Simulation summary

Calculations on an isolated pair of neutral P and Sb atoms (lowest electronic state found) with scalar-relativistic r2SCAN yield an energy of the second-lowest electron configuration found relative to the lowest at r = 0.45 Å of 0.04 eV, an energy of the second-lowest electron configuration found relative to the lowest at r = 0.5 Å of 0.03 eV and an energy of the second-lowest electron configuration found relative to the lowest at r = 0.6 Å of 0.52 eV. Calculations on the P + S system (two neutral atoms in free space) (lowest-energy electronic solution found) with scalar-relativistic r2SCAN yield an energy of the second-lowest electron configuration found relative to the lowest at r = 0.125 Å of 0.94 eV, an energy of the second-lowest electron configuration found relative to the lowest at r = 0.15 Å of 0.83 eV, an energy of the second-lowest electron configuration found relative to the lowest at r = 0.35 Å of 0.05 eV, an energy of the second-lowest electron configuration found relative to the lowest at r = 0.45 Å of 0.70 eV, an energy of the second-lowest electron configuration found relative to the lowest at r = 0.5 Å of 0.08 eV and an energy of the second-lowest electron configuration found relative to the lowest at r = 0.8 Å of 0.43 eV. Calculations on the S + Ar system (two neutral atoms in free space) (lowest-energy electronic solution found) with scalar-relativistic r2SCAN yield an energy of the second-lowest electron configuration found relative to the lowest at r = 0.15 Å of 0.26 eV, an energy of the second-lowest electron configuration found relative to the lowest at r = 0.2 Å of 0.21 eV, an energy of the second-lowest electron configuration found relative to the lowest at r = 0.25 Å of 0.26 eV, an energy of the second-lowest electron configuration found relative to the lowest at r = 0.3 Å of 0.56 eV, an energy of the second-lowest electron configuration found relative to the lowest at r = 0.7 Å of 0.43 eV and an energy of the second-lowest electron configuration found relative to the lowest at r = 2.2 Å of 0.05 eV. With scalar-relativistic r2SCAN, we obtain for the B + Cu system (two neutral atoms in free space) (lowest-energy electronic solution found) an energy of the second-lowest electron configuration found relative to the lowest at r = 0.6 Å of 0.24 eV, an energy of the second-lowest electron configuration found relative to the lowest at r = 0.7 Å of 0.47 eV, an energy of the second-lowest electron configuration found relative to the lowest at r = 0.8 Å of 0.68 eV, an energy of the second-lowest electron configuration found relative to the lowest at r = 0.9 Å of 0.71 eV, an energy of the second-lowest electron configuration found relative to the lowest at r = 1 Å of 0.62 eV and an energy of the second-lowest electron configuration found relative to the lowest at r = 1.1 Å of 0.48 eV. Calculations on the Xe + W system (two neutral atoms in free space) (lowest-energy electronic solution found) with scalar-relativistic r2SCAN yield an energy of the second-lowest electron configuration found relative to the lowest at r = 1.1 Å of 0.86 eV, an energy of the second-lowest electron configuration found relative to the lowest at r = 1.2 Å of 0.82 eV, an energy of the second-lowest electron configuration found relative to the lowest at r = 1.3 Å of 0.15 eV, an energy of the second-lowest electron configuration found relative to the lowest at r = 1.4 Å of 0.01 eV, an energy of the second-lowest electron configuration found relative to the lowest at r = 1.5 Å of 0.25 eV and an energy of the second-lowest electron configuration found relative to the lowest at r = 1.6 Å of 0.72 eV. With scalar-relativistic r2SCAN, we obtain for the H + Al system (two neutral atoms in free space) (lowest-energy electronic solution found) an energy of the second-lowest electron configuration found relative to the lowest at r = 0.05 Å of 0.28 eV, an energy of the second-lowest electron configuration found relative to the lowest at r = 0.07 Å of 0.46 eV, an energy of the second-lowest electron configuration found relative to the lowest at r = 0.1 Å of 0.67 eV, an energy of the second-lowest electron configuration found relative to the lowest at r = 0.125 Å of 0.77 eV, an energy of the second-lowest electron configuration found relative to the lowest at r = 0.15 Å of 0.81 eV and an energy of the second-lowest electron configuration found relative to the lowest at r = 0.2 Å of 0.77 eV. With scalar-relativistic r2SCAN, we obtain for an isolated pair of neutral He and Sr atoms (lowest electronic state found) an energy of the second-lowest electron configuration found relative to the lowest at r = 0.7 Å of 0.58 eV, an energy of the second-lowest electron configuration found relative to the lowest at r = 0.8 Å of 0.82 eV, an energy of the second-lowest electron configuration found relative to the lowest at r = 0.9 Å of 0.92 eV, an energy of the second-lowest electron configuration found relative to the lowest at r = 1 Å of 0.93 eV, an energy of the second-lowest electron configuration found relative to the lowest at r = 1.1 Å of 0.92 eV and an energy of the second-lowest electron configuration found relative to the lowest at r = 1.2 Å of 0.90 eV. Calculations on the Li + Ag system (two neutral atoms in free space) (lowest-energy electronic solution found) with scalar-relativistic r2SCAN yield an energy of the second-lowest electron configuration found relative to the lowest at r = 0.35 Å of 0.67 eV, an energy of the second-lowest electron configuration found relative to the lowest at r = 0.4 Å of 0.66 eV, an energy of the second-lowest electron configuration found relative to the lowest at r = 0.45 Å of 0.61 eV, an energy of the second-lowest electron configuration found relative to the lowest at r = 0.5 Å of 0.55 eV, an energy of the second-lowest electron configuration found relative to the lowest at r = 0.6 Å of 0.45 eV and an energy of the second-lowest electron configuration found relative to the lowest at r = 0.7 Å of 0.40 eV.